Q: What does r2SCAN molecular dynamics give for a struck Si lattice atom in Si3N4 (β-Si3N4 phase, primary knock-on atom with 4 bonds to N, 182 atoms, T = 0 K, initial velocity tilted ~3° from [-1010] and at 55° to one of its bond vectors, aimed 0.9 Å off the N atom 3.2 Å ahead) (remark: not checked against measurements; from the kinematics of one head-on collision with a free atom)?
A: The minimum incident H ion energy to transfer the threshold displacement energy (any surviving defect) is 529 eV, the minimum incident He ion energy to transfer the threshold displacement energy (any surviving defect) is 162 eV, the minimum incident B ion energy to transfer the threshold displacement energy (any surviving defect) is 88.2 eV, the minimum incident F ion energy to transfer the threshold displacement energy (any surviving defect) is 73.5 eV, the minimum incident Ar ion energy to transfer the threshold displacement energy (any surviving defect) is 73.0 eV and the minimum incident As ion energy to transfer the threshold displacement energy (any surviving defect) is 89.3 eV.

Task: estimate the r2SCAN molecular dynamics result for a struck O lattice atom in HfO2 (monoclinic baddeleyite structure, axes a < b < c, β = 99°, bonded to 3 Hf, 192-atom cell at 0 K, kicked about 3° off the line of one of its bonds, towards that neighbour, 3° from pointing at a bonded neighbour, 68° from the c axis, on a line that passes 0.1 Å from the Hf atom 2.0 Å ahead) (remark: this method missed its lab check in oxides; the pseudopotentials are a few % off in the closest collision; from the kinematics of one head-on collision with a free atom).
Answer: minimum incident H ion energy to transfer the threshold displacement energy (any surviving defect) 153 eV, minimum incident He ion energy to transfer the threshold displacement energy (any surviving defect) 53.4 eV, minimum incident B ion energy to transfer the threshold displacement energy (any surviving defect) 35.5 eV, minimum incident F ion energy to transfer the threshold displacement energy (any surviving defect) 34.5 eV, minimum incident Ar ion energy to transfer the threshold displacement energy (any surviving defect) 41.9 eV and minimum incident As ion energy to transfer the threshold displacement energy (any surviving defect) 59.0 eV

Q: What does r2SCAN molecular dynamics give for a struck Si lattice atom in SiC (space group No. 186) (4H, one of the symmetry-inequivalent sites, CN = 4 (C), 192-atom box, 0 K, PKA directed toward a NN ~3° off the bond line, 3° to the closest NN direction, 109° to c, impact parameter b = 0.1 Å for C at 1.9 Å downrange) (remark: not checked against measurements; from the kinematics of one head-on collision with a free atom)?
A: The minimum incident H ion energy to transfer the threshold displacement energy (any surviving defect) is 161 eV, the minimum incident He ion energy to transfer the threshold displacement energy (any surviving defect) is 49.5 eV, the minimum incident B ion energy to transfer the threshold displacement energy (any surviving defect) is 26.9 eV, the minimum incident F ion energy to transfer the threshold displacement energy (any surviving defect) is 22.4 eV, the minimum incident Ar ion energy to transfer the threshold displacement energy (any surviving defect) is 22.3 eV and the minimum incident As ion energy to transfer the threshold displacement energy (any surviving defect) is 27.2 eV.

Task: estimate the r2SCAN molecular dynamics result for a struck Al lattice atom in AlN (space group No. 186) (wurtzite phase, primary knock-on atom with 4 N nearest neighbors, 192-atom simulation cell, T = 0 K, initial velocity along [0.91 -0.22 -0.69 -1], 48° from the vector to a nearest neighbor, aimed 0.9 Å wide of the N atom 4.3 Å ahead) (remark: not checked against measurements; from the kinematics of one head-on collision with a free atom).
Answer: minimum incident H ion energy to transfer the threshold displacement energy (any surviving defect) 295 eV, minimum incident He ion energy to transfer the threshold displacement energy (any surviving defect) 91.1 eV, minimum incident B ion energy to transfer the threshold displacement energy (any surviving defect) 50.2 eV, minimum incident F ion energy to transfer the threshold displacement energy (any surviving defect) 42.3 eV, minimum incident Ar ion energy to transfer the threshold displacement energy (any surviving defect) 42.6 eV and minimum incident As ion energy to transfer the threshold displacement energy (any surviving defect) 52.7 eV

Task: estimate the r2SCAN molecular dynamics result for a struck Si lattice atom in Si (space group No. 227) (coordination 4 Si, 144-atom box, 0 K, recoil angle ≈3° to [-3-1-1] and 57° to a PKA-to-neighbor bond vector, impact parameter b = 0.2 Å for Si 4.5 Å ahead) (remark: not checked against measurements; may be too low, as the damage wasn't relaxed; from the kinematics of one head-on collision with a free atom).
Answer: minimum incident H ion energy to transfer the threshold displacement energy (any surviving defect) 161 eV, minimum incident He ion energy to transfer the threshold displacement energy (any surviving defect) 49.5 eV, minimum incident B ion energy to transfer the threshold displacement energy (any surviving defect) 26.9 eV, minimum incident F ion energy to transfer the threshold displacement energy (any surviving defect) 22.4 eV, minimum incident Ar ion energy to transfer the threshold displacement energy (any surviving defect) 22.3 eV and minimum incident As ion energy to transfer the threshold displacement energy (any surviving defect) 27.2 eV

Q: What does r2SCAN molecular dynamics give for a struck N lattice atom in Si2N2O (sinoite-type, a > b > c, coordinated by 3 Si, 200-atom cell, T = 0 K, initial velocity along [0.34 0.45 -1], 51° from a bond vector toward a neighbor, aimed to miss the Si atom 1.1 Å ahead by 1.3 Å) (remark: this method missed its lab check in oxides; from the kinematics of one head-on collision with a free atom)?
A: The minimum incident H ion energy to transfer the threshold displacement energy (any surviving defect) is 65.5 eV, the minimum incident He ion energy to transfer the threshold displacement energy (any surviving defect) is 23.7 eV, the minimum incident B ion energy to transfer the threshold displacement energy (any surviving defect) is 16.7 eV, the minimum incident F ion energy to transfer the threshold displacement energy (any surviving defect) is 16.8 eV, the minimum incident Ar ion energy to transfer the threshold displacement energy (any surviving defect) is 21.3 eV and the minimum incident As ion energy to transfer the threshold displacement energy (any surviving defect) is 30.9 eV.

Q: What does r2SCAN molecular dynamics give for a struck O lattice atom in SiO2 (α-quartz structure, PKA coordinated by 2 Si, 180-atom supercell, T = 0 K, recoil direction ~3° from [0001] and 68° from the direction to a bonded neighbor, impact parameter 1.2 Å to the O atom 3.0 Å ahead) (remark: this method missed its lab check in oxides; from the kinematics of one head-on collision with a free atom)?
A: The minimum incident H ion energy to transfer the threshold displacement energy (any surviving defect) is 61.4 eV, the minimum incident He ion energy to transfer the threshold displacement energy (any surviving defect) is 21.4 eV, the minimum incident B ion energy to transfer the threshold displacement energy (any surviving defect) is 14.2 eV, the minimum incident F ion energy to transfer the threshold displacement energy (any surviving defect) is 13.8 eV, the minimum incident Ar ion energy to transfer the threshold displacement energy (any surviving defect) is 16.8 eV and the minimum incident As ion energy to transfer the threshold displacement energy (any surviving defect) is 23.6 eV.

Task: estimate the r2SCAN molecular dynamics result for a recoiling Al atom in Al2O3 (corundum structure, bonded to 6 O, 190-atom cell at 0 K, kicked along [0.57 0.43 -1 -0.31], 3° from pointing at a bonded neighbour, on a line that passes 0.1 Å from the O atom 1.9 Å ahead) (remark: this method missed its lab check in oxides; from the kinematics of one head-on collision with a free atom).
Answer: minimum incident H ion energy to transfer the threshold displacement energy (any surviving defect) 269 eV, minimum incident He ion energy to transfer the threshold displacement energy (any surviving defect) 83.1 eV, minimum incident B ion energy to transfer the threshold displacement energy (any surviving defect) 45.8 eV, minimum incident F ion energy to transfer the threshold displacement energy (any surviving defect) 38.6 eV, minimum incident Ar ion energy to transfer the threshold displacement energy (any surviving defect) 38.9 eV and minimum incident As ion energy to transfer the threshold displacement energy (any surviving defect) 48.0 eV

Q: What does r2SCAN molecular dynamics give for a struck S lattice atom in WS2 (2H polytype, bonded to 3 W, 150-atom cell at 0 K, at r2SCAN+rVV10's lattice, kicked about 3° off the line of one of its bonds, towards that neighbour, 3° from pointing at a bonded neighbour, 47° from the c axis, on a line that passes 0.1 Å from the W atom 2.4 Å ahead) (remark: not checked against measurements; from the kinematics of one head-on collision with a free atom)?
A: The minimum incident H ion energy to transfer the threshold displacement energy (any surviving defect) is 139 eV, the minimum incident He ion energy to transfer the threshold displacement energy (any surviving defect) is 41.6 eV, the minimum incident B ion energy to transfer the threshold displacement energy (any surviving defect) is 21.7 eV, the minimum incident F ion energy to transfer the threshold displacement energy (any surviving defect) is 17.5 eV, the minimum incident Ar ion energy to transfer the threshold displacement energy (any surviving defect) is 16.6 eV and the minimum incident As ion energy to transfer the threshold displacement energy (any surviving defect) is 19.5 eV.